Calculated properties

Task: estimate the HSE06@PBE result for the (11-20) surface of hexagonal Y2O2S (P-3m1) (7.6 Å film).
Answer: calculated minimum vertical band gap 3.811 eV

Q: What does DFT-PBEsol give for Mg substituting for Li (next to 4 As, 4 Fe and 1 P) in Li2Fe2PAs (P4mm) (12.5% Mg)?
A: The a-axis lattice constant is 3.729 Å, the lattice parameter c is 5.932 Å, the avg. dopant–NN distance (9 neighbors) is 2.761 Å and the per-atom volume change ΔV/V0 is 0.542 %.

Task: estimate the DFT-PBEsol result for a neutral F interstitial in rutile MgF2 (P42/mnm) (under -2.4% of biaxial strain in the (001) plane, 24-atom cell).
Answer: maximum atomic displacement in the host lattice 0.908 Å

Task: estimate the DFT-PBEsol result for the (11-20) surface plane of Co2Fe (P-6m2, hexagonal) (7.3-Å-thick slab) (remark: doubtful: the cells may differ in a second way, such as a distortion that only some of them made, so their differences needn't come from the stated change).
Answer: E_surf 2.69 J m-2

Task: estimate the WC result for Rb3Bi (P63/mmc) (remark: doubtful).
Answer: density of states within about 0.2 eV of the Fermi energy 0.068 states/eV per atom

Q: What does PBE0@PBE give for the (010) surface of GeSiO4 (Cmmm) (12.3 Å film)?
A: The calculated minimum vertical band gap is 5.019 eV.

Task: estimate the PET-OMAD-S (machine-learned potential) result for a Ga_Si center in elemental silicon (Si) (R-3m, rhombohedral) (-2.4% (111) epitaxial strain, dopant fraction 1/32).
Answer: ΔE_sub 0.37 eV

Q: What does DFT-PBEsol give for As2In3P (C2221, orthorhombic)?
A: The G_VRH is 28.11 GPa, the E_Hill is 72.90 GPa, the VRH Poisson's ratio is 0.296, the Vickers hardness HV from an empirical formula is 4.245 GPa, the polycrystalline longitudinal elastic wave velocity vl is 4.257 km/s and the polycrystalline transverse sound velocity is 2.290 km/s.